Calculated properties

SrCmAtO6 in P-31c, #163 by r²SCAN -> computed minimum vertical gap between the valence and conduction bands 0.73 eV, computed E_g^SOC 0.40 eV
LaAlSi in I41md, #109 by r²SCAN -> spectral width of the hyperbolic regime 0.00 eV, avg. Im ε_inter for λ from 800 to 2500 nm 38
TiWMn2 in Fm-3m, #225 by r²SCAN -> E_f -0.1 eV/atom
CsTlGeOSe2 in C2/m by r2SCAN+rVV10 -> m*_DOS (electrons) 1.7 m_0, effective density of states in the conduction band at 300 K 5.4e+19 cm^-3, energy separation to the next conduction band 0.57 eV, m_h* 0.93 m_0, DOS effective mass m*_DOS (holes) 4.8 m_0, valence band effective density of states N_v at 300 K 2.6e+20 cm^-3
Ru2MnSn in Fm-3m by r²SCAN -> plasma energy ħω_p 3.66 eV, rms band velocity at the Fermi level 3.50 ×10⁵ m/s, product of electrical resistivity ρ and carrier mean free path λ 13.9 ×10⁻¹⁶ Ω m²
MgSnGeCl6 in P42nm, #102 by r2SCAN+rVV10 -> Sn 5s electron count per atom (filled states) 2.0, mean energy of the filled tin 5s states measured from the valence band edge -4.65 eV, Sn 5p electron count per atom (filled states) 1.3, Ge 4s electron count per atom (filled states) 2.0, mean energy of the filled germanium 4s states measured from the valence band edge -6.16 eV, Ge 4p electron count per atom (filled states) 1.4
Zr6MoPd in I4/mmm, #139 by r²SCAN -> volume per atom 21 Å³/atom
Sr3MgRh2O9 in P-3m1, #164 by r²SCAN -> avg. Bader vol. (Sr) 15.8 Å3, avg. Bader vol. (Mg) 4.3 Å3, avg. Bader vol. (Rh) 9.7 Å3, avg. Bader vol. (O) 12.3 Å3